scalar-relativistic Hartree-Fock gives a free pair of neutral beryllium and yttrium atoms (lowest electronic state found, head-on collision, by centre-of-mass energy) (remark: not checked against measurements) a closest-approach distance at 1000 eV of 0.3478 Å and a closest-approach distance at 3000 eV of 0.2036 Å. scalar-relativistic ωB97M-V predicts that a free pair of neutral phosphorus and iron atoms (lowest electronic state found, head-on collision, by centre-of-mass energy) (remark: not checked against measurements) has a closest-approach distance at 1 eV of 1.622 Å, a closest-approach distance at 3 eV of 1.523 Å, a closest-approach distance at 10 eV of 1.347 Å, a closest-approach distance at 30 eV of 1.134 Å, a closest-approach distance at 100 eV of 0.886 Å and a closest-approach distance at 300 eV of 0.681 Å. scalar-relativistic MP2 gives a free pair of neutral bromine and tantalum atoms (lowest electronic state found, head-on collision, by centre-of-mass energy) (remark: not checked against measurements; lacks spin-orbit coupling, which matters here) a closest-approach distance at 30 eV of 1.427 Å and a closest-approach distance at 100 eV of 1.162 Å. scalar-relativistic MP2 gives a free pair of neutral argon and cobalt atoms (lowest electronic state found, head-on collision, by centre-of-mass energy) (remark: not checked against measurements; less sure, as one determinant describes the pair poorly; far from CCSD(T), as second order isn't enough) a closest-approach distance at 10 eV of 1.423 Å. scalar-relativistic r²SCAN gives a free pair of neutral gallium and rhenium atoms (lowest electronic state found, head-on collision, by centre-of-mass energy) (remark: not checked against measurements) a closest-approach distance at 300 eV of 0.883 Å, a closest-approach distance at 1000 eV of 0.661 Å and a closest-approach distance at 3000 eV of 0.4872 Å. scalar-relativistic ωB97M-V gives an isolated pair of neutral Tc and Ag atoms (lowest electronic state found, head-on collision, by centre-of-mass energy) (remark: not checked against measurements) a closest-approach distance at 1 eV of 2.074 Å, a closest-approach distance at 3 eV of 1.939 Å, a closest-approach distance at 10 eV of 1.705 Å, a closest-approach distance at 30 eV of 1.443 Å, a closest-approach distance at 100 eV of 1.159 Å and a closest-approach distance at 300 eV of 0.922 Å. scalar-relativistic PBE0 predicts that an isolated pair of neutral Xe and Pb atoms (lowest electronic state found, head-on collision, by centre-of-mass energy) (remark: not checked against measurements; lacks spin-orbit coupling, which matters here) has a closest-approach distance at 1 eV of 2.596 Å, a closest-approach distance at 3 eV of 2.332 Å, a closest-approach distance at 10 eV of 2.000 Å, a closest-approach distance at 30 eV of 1.679 Å and a closest-approach distance at 100 eV of 1.338 Å. scalar-relativistic ωB97M-V predicts that an isolated pair of neutral Ne and Sb atoms (lowest electronic state found, head-on collision, by centre-of-mass energy) (remark: not checked against measurements) has a closest-approach distance at 1 eV of 2.309 Å, a closest-approach distance at 3 eV of 1.904 Å, a closest-approach distance at 10 eV of 1.507 Å, a closest-approach distance at 30 eV of 1.240 Å, a closest-approach distance at 100 eV of 0.978 Å and a closest-approach distance at 300 eV of 0.733 Å. scalar-relativistic MP2 gives a free pair of neutral fluorine and barium atoms (lowest electronic state found, head-on collision, by centre-of-mass energy) (remark: not checked against measurements) a closest-approach distance at 1000 eV of 0.4935 Å and a closest-approach distance at 3000 eV of 0.3266 Å. scalar-relativistic PBE0 gives an isolated pair of neutral F and Zn atoms (lowest electronic state found, head-on collision, by centre-of-mass energy) (remark: not checked against measurements) a closest-approach distance at 1000 eV of 0.403 Å and a closest-approach distance at 3000 eV of 0.2607 Å. scalar-relativistic CCSD(T) predicts that a free pair of neutral antimony and barium atoms (lowest electronic state found, head-on collision, by centre-of-mass energy) (remark: not checked against measurements) has a closest-approach distance at 1000 eV of 0.748 Å and a closest-approach distance at 3000 eV of 0.537 Å. scalar-relativistic r²SCAN predicts that a free pair of neutral chromium and barium atoms (lowest electronic state found, head-on collision, by centre-of-mass energy) (remark: not checked against measurements) has a closest-approach distance at 1000 eV of 0.617 Å and a closest-approach distance at 3000 eV of 0.4419 Å. scalar-relativistic PBE0 predicts that a free pair of neutral rubidium and iodine atoms (lowest electronic state found, head-on collision, by centre-of-mass energy) (remark: not checked against measurements) has a closest-approach distance at 1 eV of 2.259 Å, a closest-approach distance at 3 eV of 2.151 Å, a closest-approach distance at 10 eV of 1.922 Å, a closest-approach distance at 30 eV of 1.612 Å, a closest-approach distance at 100 eV of 1.258 Å and a closest-approach distance at 300 eV of 0.959 Å. scalar-relativistic PBE0 gives a free pair of neutral gallium and iridium atoms (lowest electronic state found, head-on collision, by centre-of-mass energy) (remark: not checked against measurements) a closest-approach distance at 300 eV of 0.890 Å, a closest-approach distance at 1000 eV of 0.665 Å and a closest-approach distance at 3000 eV of 0.4918 Å. scalar-relativistic r²SCAN gives a free pair of neutral cadmium and antimony atoms (lowest electronic state found, head-on collision, by centre-of-mass energy) (remark: not checked against measurements) a closest-approach distance at 1000 eV of 0.724 Å and a closest-approach distance at 3000 eV of 0.524 Å. scalar-relativistic LDA predicts that a free pair of neutral ruthenium and platinum atoms (lowest electronic state found, head-on collision, by centre-of-mass energy) (remark: not checked against measurements; lacks spin-orbit coupling, which matters here) has a closest-approach distance at 1 eV of 1.731 Å, a closest-approach distance at 3 eV of 1.683 Å, a closest-approach distance at 10 eV of 1.569 Å, a closest-approach distance at 30 eV of 1.403 Å and a closest-approach distance at 100 eV of 1.177 Å. scalar-relativistic ωB97M-V predicts that a free pair of neutral argon and germanium atoms (lowest electronic state found, head-on collision, by centre-of-mass energy) (remark: not checked against measurements) has a closest-approach distance at 1 eV of 2.176 Å, a closest-approach distance at 3 eV of 1.897 Å, a closest-approach distance at 10 eV of 1.583 Å, a closest-approach distance at 30 eV of 1.305 Å, a closest-approach distance at 100 eV of 1.002 Å and a closest-approach distance at 300 eV of 0.736 Å. scalar-relativistic MP2 gives a free pair of neutral chlorine and lutetium atoms (lowest electronic state found, head-on collision, by centre-of-mass energy) (remark: not checked against measurements; less sure, as one determinant describes the pair poorly) a closest-approach distance at 100 eV of 1.051 Å. scalar-relativistic Hartree-Fock predicts that an isolated pair of neutral Al and Xe atoms (lowest electronic state found, head-on collision, by centre-of-mass energy) (remark: not checked against measurements) has a closest-approach distance at 1 eV of 2.663 Å, a closest-approach distance at 3 eV of 2.229 Å, a closest-approach distance at 10 eV of 1.815 Å, a closest-approach distance at 30 eV of 1.469 Å, a closest-approach distance at 100 eV of 1.090 Å and a closest-approach distance at 300 eV of 0.806 Å. scalar-relativistic Hartree-Fock gives a free pair of neutral nickel and gallium atoms (lowest electronic state found, head-on collision, by centre-of-mass energy) (remark: not checked against measurements) a closest-approach distance at 3000 eV of 0.3862 Å. scalar-relativistic PBE0 gives a free pair of neutral sulfur and copper atoms (lowest electronic state found, head-on collision, by centre-of-mass energy) (remark: not checked against measurements) a closest-approach distance at 1000 eV of 0.4803 Å and a closest-approach distance at 3000 eV of 0.3217 Å. scalar-relativistic PBE0 gives a free pair of neutral silver and antimony atoms (lowest electronic state found, head-on collision, by centre-of-mass energy) (remark: not checked against measurements) a closest-approach distance at 1000 eV of 0.719 Å and a closest-approach distance at 3000 eV of 0.520 Å. scalar-relativistic ωB97M-V predicts that a free pair of neutral chlorine and rhodium atoms (lowest electronic state found, head-on collision, by centre-of-mass energy) (remark: not checked against measurements) has a closest-approach distance at 1 eV of 1.672 Å, a closest-approach distance at 3 eV of 1.603 Å, a closest-approach distance at 10 eV of 1.454 Å, a closest-approach distance at 30 eV of 1.255 Å, a closest-approach distance at 100 eV of 1.008 Å and a closest-approach distance at 300 eV of 0.793 Å. scalar-relativistic LDA predicts that a free pair of neutral ruthenium and lanthanum atoms (lowest electronic state found, head-on collision, by centre-of-mass energy) (remark: not checked against measurements) has a closest-approach distance at 1 eV of 1.624 Å, a closest-approach distance at 3 eV of 1.592 Å, a closest-approach distance at 10 eV of 1.513 Å, a closest-approach distance at 30 eV of 1.378 Å, a closest-approach distance at 100 eV of 1.173 Å and a closest-approach distance at 300 eV of 0.960 Å.